Computed values

| Compound | System | Theory | Remark | Energy with respect to 0.5 rock-salt MgO + 0.5 wurtzite BeO [meV per formula unit] |
|---|---|---|---|---|
| rock-salt MgO supercell with 8 of its 16 Mg atoms replaced by Be | single quasi-random supercell, zero stress | HSE06 on r2SCAN+rVV10 geometries | not checked against measurements; the rock-salt cell is probably only metastable | 462.1 |